Task: estimate the DFT-r2SCAN result for N6PTh3 in Cmc2_1, orthorhombic.
Answer: net spin moment 0.07 μ_B/atom

Task: estimate the r²SCAN+U result for Br8Ca2PuTl in P2/m, monoclinic.
Answer: net spin moment 0.42 μ_B/atom

Task: estimate the DFT-r2SCAN result for AmS2 in P2_1/c, monoclinic.
Answer: net spin moment 2.00 μ_B/atom

Q: What does r²SCAN+U give for Li2Mn2NiO8Ti in C2/m, monoclinic?
A: The net spin moment is 0.00 μ_B/atom.